First-principles data

| Compound | Case | Theory | Remark | log10 of the rate constant in s⁻¹ from the adsorbed state at 800 °C | log10 of the rate constant in s⁻¹ from the adsorbed state at 1000 °C |
|---|---|---|---|---|---|
| clean Si(001)-2×1, strained by −1.5% in its plane | reaction SiHCl3(g) → SiHCl2* + Cl* (dissociative adsorption; the two halves go to the two atoms of one dimer) at whichever two nearby dimer atoms give the lowest path (bare Si and bare Si), 2.29 nm² cell | transition-state theory on HSE06-D3(BJ)//r2SCAN+rVV10 | r2SCAN+rVV10 missed its lab check on barriers | 11.2 | 11.3 |